According to ωB97M-V//ωB97X-D3(BJ), the gas-phase dissociation InMe2(StBu)⁻ → InMe2 + StBu⁻ (remark: not checked against measurements) has a dissociation energy at 0 K of 1.75 eV.

According to transition-state theory on r²SCAN+rVV10 with RPBE's prefactor, one adsorbed Zr atom on an Co(0001) substrate (remark: this method missed its lab check on barriers; only a scale, as the barrier is under 3 kT) has a rate per path of hopping in the easiest direction (400 °C) of 1.6e+11 s⁻¹.

According to RPBE//rev-vdW-DF2, the reaction Sc(Me-amd)2* → Sc(CH3NC(CH3)NCH2)(Me-amd)* + H* on Al/Sc-terminated Al3Sc(111) (Me-amd: N,N'-dimethylacetamidinate) (remark: this method puts whole depositions too far uphill) has a reaction energy (each species adsorbed separately) of 0.13 eV.

According to transition-state theory on HSE06-D3(BJ)//r²SCAN+rVV10, tetrakis(dimethylamido)hafnium adsorbed on a full inhibitor layer of aniline (bound by aniline + OH* → C6H6N* + H2O; 2.7 per nm²), less one molecule per cell, on amorphous TiO2 with 4.1 OH per nm² (1.46 nm² cell, gas at 10 Pa) (remark: not checked against measurements; one patch of a glass that a learned potential made; with estimated vibrations) has a log10 of the equilibrium fractional coverage by the intact molecule, ignoring reactions (250 °C) of 0.0.

According to r²SCAN with semicore states, an O atom (bonded to 3 In and 1 Ga at 2.03 to 2.26 Å) in amorphous InGaO_x (In/Ga = 1/2) (defect-free, quenched sample 2) (remark: such values missed their lab check; a learned potential made the glass) has a quadrupole coupling C_Q of ¹⁷O of 2.15 MHz.

According to r²SCAN+rVV10//rev-vdW-DF2, H2O on Ni/Si-terminated NiSi(111) (remark: the same calculation in rev-vdW-DF2 missed its lab check) has an adsorption energy (negative if bound) of -0.78 eV.

According to r²SCAN+rVV10, an F atom (bonded to Mo, and to Ta of the surface; one of 4 alike) of intact adsorbed MoF6 on bare cubic TaN(100), distorted (coverage 0.65 per nm²) (remark: the thin slab distorts; the surface is metastable, as it has a lower form; at best metastable, as a reacted form is lower) has a bond length F-Mo of 2.10 Å, a bond length F-Ta (to the surface) of 2.06 Å and a height above the adsorbate-free surface's top heavy atom of 1.4 Å.

According to PBEsol ΔSCF on HSE06 geometries, the mean line of the regular Ge atoms inside the Si0.5Ge0.5 in a stack of SiO2 on strained Si0.5Ge0.5(001) lattice-matched in plane to Si (remark: one small model of the interface; the alloy is an ordered stand-in) has a difference of the Ge 2p binding energy from that of gaseous GeH4 (the solid's counted from the valence band maximum of Si0.5Ge0.5, and the gas's from the vacuum level) of -7.35 eV.